DFT results

harmonic transition-state theory on rev-vdW-DF2 run on the reaction WO2* → WO* + O* on Si-terminated tetragonal WSi2(112) precovered with 16.9 Si per nm², 1.24 nm² cell (remark: this method missed its lab check on clean surfaces' barriers; the surface itself rearranges; the layer rearranges into a lower form than its reference; the layer has a lower arrangement that the search missed) finished: log10 of the reverse reaction rate per site in s⁻¹ at unit coverages and 300 °C = 3.4
harmonic transition-state theory on r²SCAN+rVV10//rev-vdW-DF2 run on SiI2OH* dissociation to SiIOH* + I* over the hexagonal MoSi2(10-11) surface with Si termination (remark: the same calculation in rev-vdW-DF2 missed its lab check on barriers; the surface itself rearranges; the barrier may be too low, as DFT didn't follow the whole path) finished: log10 of the reverse reaction rate per site in s⁻¹ at unit coverages and 300 °C = 5.3
harmonic transition-state theory on r²SCAN+rVV10//rev-vdW-DF2 run on SiHCl3* → SiHCl2* + Cl* on the Ni-terminated (100) surface of δ-Ni2Si (b < a < c setting) with 2.9 PF3/nm² preadsorbed, A = 1.05 nm² (remark: the same calculation in rev-vdW-DF2 missed its lab check on clean surfaces' barriers; the layer rearranges into a higher form than its reference, and a lower one may exist) finished: log10 of the reverse reaction rate per site in s⁻¹ at unit coverages and 300 °C = 0.7, base-10 logarithm of the reaction probability per incident gas molecule at 300 °C, if not blocked by the layer = 0.0
harmonic transition-state theory on r²SCAN+rVV10//rev-vdW-DF2 run on the reaction HCOOH* → CHOH* + O* on Ru(0001) precovered with 3.1 Me-amd per nm², 1.59 nm² cell, Me-amd: N,N'-dimethylacetamidinate (remark: the same calculation in rev-vdW-DF2 missed its lab check on clean surfaces' barriers; an adsorbed state may be short-lived) finished: log10 of the reverse reaction rate per site in s⁻¹ at unit coverages and 300 °C = -1.1
harmonic transition-state theory on rev-vdW-DF2 run on reaction Al(EtCp)(CH3)* → Al(EtCp)* + CH3* on Al-terminated Ni2Al3(10-11) (remark: this method missed its lab check on barriers; the barrier may be too low, as DFT didn't follow the whole path) finished: log10 of the reverse reaction rate per site in s⁻¹ at unit coverages and 300 °C = 5.7
harmonic transition-state theory on RPBE//rev-vdW-DF2 run on reaction Rh(EtCp)(cod)* + O* → Rh(cod)* + cyclo[C(CH2CH3)CH(O)CHCHCH]* on Rh(100), cod: 1,5-cyclooctadiene (remark: only an estimate, as no saddle converged) finished: log10 of the reverse reaction rate per site in s⁻¹ at unit coverages and 300 °C = -1.6
harmonic transition-state theory on RPBE//rev-vdW-DF2 run on hydrogen transfer to the surface (SiH3Cl* → SiH2Cl* + H*) on Si-terminated NbSi2(10-12) with an initial Si adatom density of 13.7 nm⁻², A = 1.53 nm² (remark: the surface itself rearranges; the layer has a lower arrangement that the search missed) finished: log10 of the reverse reaction rate per site in s⁻¹ at unit coverages and 300 °C = -1.3
harmonic transition-state theory on rev-vdW-DF2 run on the reaction Ta((CH3)3CN)(N(CH3)2)2(NH3)* → Ta((CH3)3CN)(N(CH3)2)2(NH2)* + H* on N-terminated ε-TaN(10-11) (remark: this method missed its lab check on barriers) finished: log10 of the reverse reaction rate per site in s⁻¹ at unit coverages and 300 °C = -6.6
harmonic transition-state theory on optB88-vdW//rev-vdW-DF2 run on CH3CHCHNCH3(ads) → CH3CCHNCH3(ads) + H(ads) on Al/Cu-terminated θ-CuAl2(101) (remark: the same calculation in rev-vdW-DF2 missed its lab check on barriers; the surface itself rearranges) finished: log10 of the reverse reaction rate per site in s⁻¹ at unit coverages and 300 °C = 6.0
harmonic transition-state theory on rev-vdW-DF2 run on surface reaction HCOOH_ads → COOH_ads + H_ads on Mo(321) with 7.2 × 10¹⁴ cm⁻² of preadsorbed Cl, A = 1.11 nm² (remark: this method missed its lab check on clean surfaces' barriers; the barrier may be too high, as the path starts above the reactants' lowest state) finished: log10 of the reverse reaction rate per site in s⁻¹ at unit coverages and 300 °C = 2.4
harmonic transition-state theory on rev-vdW-DF2 run on Si3H8(ads) → SiH3SiH2SiH2(ads) + H(ads) over Si-precovered (14.4 per nm²) Ru/Si-terminated RuSi(110) of the CsCl type, A = 0.97 nm² (remark: this method missed its lab check on clean surfaces' barriers; the surface itself rearranges) finished: log10 of the reverse reaction rate per site in s⁻¹ at unit coverages and 300 °C = 3.5
harmonic transition-state theory on rev-vdW-DF2 run on dissociation of adsorbed Zn(C2H5)(acac) into adsorbed Zn(acac) and adsorbed C2H5 on Co(0001), acac: acetylacetonate (remark: this method missed its lab check on barriers) finished: log10 of the reverse reaction rate per site in s⁻¹ at unit coverages and 300 °C = 6.8, log10 of the reaction probability per gas-surface collision at 300 °C = 0.0